{"compound": "methylated amorphous SiO2 (a model of SiOCH), with 2.8 Si-CH3 and 1.4 OH per nm²", "system": "reaction O-H* + Ru(EtCp)(dmpd) → O-Ru(EtCp)* + Hdmpd (Ru(EtCp)(dmpd) = (2,4-dimethylpentadienyl)(ethylcyclopentadienyl)ruthenium) at a full inhibitor layer of butylphosphonic acid (bound by BuPO3H2 + OH* → PC4H10O3* + H2O; 0.7 per nm²), 1.45 nm² cell, gas at 10 Pa", "method": "transition-state theory on r2SCAN+rVV10", "remark": "not checked against measurements; from a constrained structure, not a true saddle; one patch of a glass that a learned potential made; the slab may have a lower form; the top may be a constrained point on the way into the layer; with estimated vibrations", "log₁₀ of the Arrhenius prefactor for the surface reaction starting from the adsorbed state, in s⁻¹, at 250 °C": 13.7, "log10 of the rate constant from the adsorbed state in s⁻¹ at 250 °C": -7.1}
{"compound": "clean surface of amorphous InGaZnO4", "system": "etch step CH3F(g) → CH3 (on 1 O) + F (on 1 In and 1 Zn) (CH3F breaking its C-F bond), in-plane supercell area: 1.16 nm2", "method": "r2SCAN+rVV10", "remark": "not checked against measurements; one patch of a glass that a learned potential made", "activation energy from the adsorbed state [eV]": 1.68, "energy of the transition state relative to the isolated reactants [eV]": 0.84, "reverse activation barrier, Ea,rev [eV]": 1.39}